Computed values

## Sn2Ge6Se3Te5 (Pm)
AM05 results
calculated gap between the highest occupied and lowest unoccupied levels: 0.000 eV

## Li$_{2}$FeBr$_{4}$ (#65), $\mathrm{Va_{Li}}^{0}$ center, 28 atoms/cell
r2SCAN results
average outward breathing displacement of the defect's nearest neighbours: 0.038 Å
displacement d$_{max}$ of the most displaced host atom: 0.109 Å

## Ge3Si (Pmm2), (010) surface, 19.5 Å film, hydrogen-capped
r2SCAN results
ionization potential: 4.29 eV

## ordered PbS$_{0.75}$Se$_{0.25}$ (#42), $\mathrm{Se_{Pb}}^{0}$ center (next to 4 S and 2 Se), 32 atoms/cell
LDA results
calculated gap between the highest occupied and lowest unoccupied levels: 0.000 eV